Calculated properties

Zr6CO2 in P-31m | SevenNet-0 (machine-learned potential) | elastic constant C44: 6.26 GPa | Poisson's ratio (Hill average): 0.440 | longitudinal speed of sound in a polycrystal: 5.079 km/s | transverse speed of sound in a polycrystal: 1.665 km/s | elastic Debye temperature: 221.2 K
SrTl2O2 in R-3m | HSE06+D3 | lattice constant a: 3.602 Å | lattice constant c: 27.78 Å | density: 8.431 g/cm³ | mean distance to the nearest neighbour: 2.546 Å | mean spacing of the layers: 9.261 Å
(010)-oriented manganese carbonate surface in #13, 14.3 Å thick film | r²SCAN+rVV10 (remark: not the ground state) | surface energy: 1.01 J/m²
AgCuTi$_{2}$Zr$_{2}$ in #99 | PET-OMat-S (machine-learned potential) | bulk modulus: 101 GPa
SnMnSe$_{4}$ in #12, neutral vacant Sn site (Va$_\text{Sn}$), 36 atoms per supercell | r2SCAN | density of states within about 0.4 eV of the Fermi level: 0.320 states/eV per atom | spin polarisation near the Fermi level: 27.92 % | net spin moment of the cell: 14.36 μB | largest spin moment on one atom: 3.448 μB
TiHf$_{3}$N in #221 | HSE06 | bulk modulus: 158 GPa
Ta$_{2}$YLaO$_{8}$ in #5 | MS2 | calculated band gap: 4.27 eV
SnIn$_{2}$AgAu$_{2}$ in #115, Pd replacing Sn (Pd$_\text{Sn}$), 1 out of 4 | PBEsol (remark: doubtful) | substitution energy: 0.19 eV
ordered Sn$_{0.25}$Ge$_{0.75}$ in #160, neutral Ge-on-Sn antisite defect (Ge$_\text{Sn}$) (site 1 of 2), 32 atoms per supercell | r2SCAN | density of states within about 0.4 eV of the Fermi level: 0.057 states/eV per atom
(11$\bar{2}$0)-oriented BeK$_{4}$P$_{2}$ surface in #166, 8.3 Å thick film | WC (remark: doubtful: it includes the strain energy of another functional's geometry) | surface energy: 0.44 J/m²
BiK$_{2}$RbI$_{6}$ in #146, Sn replacing Bi (Sn$_\text{Bi}$), 1 out of 4 | PBEsol | net spin moment of the cell: 0.999 μB | largest spin moment on one atom: 0.212 μB
Y6N5F, (010) film, about 10 Å thick ({110} on the underlying cubic axes), with In for the outermost Y | LDA | density of states within about 0.2 eV of the Fermi level: 0.171 states/eV per atom
Al$_{2}$Te$_{5}$ in #87 | PET-OMat-S (machine-learned potential) | bulk modulus: 14 GPa
Rh2ZnB in Cmcm, (110) surface, 13.9 Å film | optPBE-vdW | work function: 4.51 eV
Al$_{3}$MgSr in #119, neutral interstitial Mg (Mg$_\text{i}$), supercell size: 45 atoms, reference: pure elements | HSE06 (remark: doubtful: it includes the strain energy of another functional's geometry) | formation energy: 1.99 eV
Ni$_{4}$MgP$_{2}$ in #166 | PET-OMat-S (machine-learned potential) | formation energy: -0.46 eV per atom
Ti4C2O in C2/m, (001) surface, 4.6 Å film | r2SCAN | surface energy: 2.21 J/m²
Au$_{3}$Pt in #25, neutral vacant Au site (Va$_\text{Au}$) (site 3 of 3), 32 atoms per supercell | HSE06 | density of states within about 0.4 eV of the Fermi level: 0.321 states/eV per atom
VMoTe$_{4}$ in #164 | r²SCAN+rVV10 | largest spin moment on one atom: 1.242 μB
(101)-oriented Al$_{4}$RhY$_{2}$Ge$_{2}$ surface in #139, 8.1 Å thick film | HSE06 | work function: 3.98 eV
IrAsTe in Pca21 | MACE-MPA-0 (machine-learned potential) | volume: 20.3 Å³ per atom
Mo$_{3}$TiS$_{6}$Se$_{2}$ in #25, neutral Mo-on-Ti antisite defect (Mo$_\text{Ti}$), supercell size: 48 atoms, reference: pure elements | HSE06+D3(BJ) (remark: doubtful: it includes the strain energy of another functional's geometry) | formation energy: 0.74 eV
Ti$_{3}$Te in #221 | r2SCAN | density of states within about 0.2 eV of the Fermi level: 1.228 states/eV per atom
(110)-oriented NiIr$_{4}$Y$_{5}$ surface in #123, 9.4 Å thick film | PBEsol | surface energy: 1.41 J/m²